La2Mo2O9 [P1], (010) surface by r2SCAN -> surface energy σ 0.47 J/m^2
FeInHf2O6 [P21/c, #14] by r2SCAN+U -> computed direct gap Eg^dir 1.80 eV
NiCoIr2O6 [P2/m, #10] by r2SCAN+U -> largest atomic magnetic moment 2.52 μB, volume magnetization μ0M 0.00 T, abs((N_↑ − N_↓)/(N_↑ + N_↓)) at EF 14 %, energy of the lowest non-ferromagnetic order relative to the ferromagnetic state -39.7 meV per magnetic atom
Ba2SbI [R-3m, #166] by the RPA on formation and cohesion (on r2SCAN's orbitals) -> RPA formation energy -1.64 eV atom⁻¹, atomisation energy per atom within the random phase approximation (RPA) 3.51 eV atom⁻¹
SrSnO2 [C2/c, #15] by r2SCAN -> mean atomic volume 17.1 Å³ per atom
ordered Cs0.25Rb0.75Au [Pmm2, #25] by HSE06 -> computed direct gap Eg^dir 0.24 eV, computed fundamental gap including spin–orbit effects 0.25 eV
(111)-oriented La2Co3O7 surface [P21, #4] by r2SCAN -> surface energy σ 0.94 J/m^2
CuGa2Si2N5 [Pbcn] by r2SCAN -> mean atomic volume 10.9 Å³ per atom
TiIrF5 [Cm] by r2SCAN+U (remark: the magnetic order is undecided) -> net magnetic moment μ 0.14 μB/atom
Sr2Mn2Co4Ni4Be3Si3As4 [I4/mmm, #139] by r2SCAN -> ΔEf -0.62 eV atom⁻¹
Nb6Sb2H [P-4m2, #115] by r2SCAN -> density ρ 8.88 g/cm^3, cohesive energy Ec 5.46 eV atom⁻¹, Fermi-level density of states 0.364 per eV per atom
CuMgSnVO6 [P21/c, #14] by r2SCAN+U -> ΔEf -2.03 eV atom⁻¹
Y2Mn3Si [R-3m, #166] by r2SCAN -> ΔEf -0.29 eV atom⁻¹
(114)-oriented Fe5AlB2 surface [I4/mcm, #140] by r2SCAN -> surface energy σ 2.23 J/m^2
Nb2SiO7 [C2, #5] by r2SCAN+rVV10 -> ΔEf -2.92 eV atom⁻¹
(102)-oriented Al2BiP surface [I-42d, #122] by r2SCAN+rVV10 -> surface energy σ 0.79 J/m^2